r2SCAN gives Pb substituting for Sn in delta-AuSn [P63/mmc] (1 in 16) (remark: doubtful) a density of states within about 0.4 eV of the Fermi level of 0.306 states/eV per atom.
PBEsol gives a substitutional germanium impurity at the tin site in Cu3Sn4O12 [Im-3] (12.5% Ge) a density of states within about 0.4 eV of the Fermi level of 0.323 states/eV per atom, a spin polarisation near the Fermi level of 33.08 %, a net spin moment of the cell of 2 μB and a largest spin moment on one atom of 0.175 μB.
r2SCAN+rVV10 gives Si3C2 [R-3m] a density of states within about 0.4 eV of the Fermi level of 0.135 states/eV per atom.
PBEsol predicts that a substitutional lead impurity at the tin site (site 1 of 2) in Ag5CuSn2 [Pm] (12.5% Pb) has a density of states within about 0.4 eV of the Fermi level of 0.259 states/eV per atom.
PBEsol predicts that a neutral rhodium-site vacancy (site 3 of 3) in RhCuAl2 [Pmm2] (24-atom cell) has a density of states within about 0.4 eV of the Fermi level of 0.298 states/eV per atom.
rVV10 gives a substitutional chlorine impurity at the selenium site (site 4 of 5) in Pt3TeSe5 [P3m1] (20% Cl) a density of states within about 0.4 eV of the Fermi level of 0.445 states/eV per atom.
SCAN gives TaWC [P3m1] a density of states within about 0.4 eV of the Fermi level of 0.336 states/eV per atom.
r2SCAN+D3(BJ)-ATM gives Ti3VSi2C2 [P3m1] a density of states within about 0.4 eV of the Fermi level of 0.450 states/eV per atom.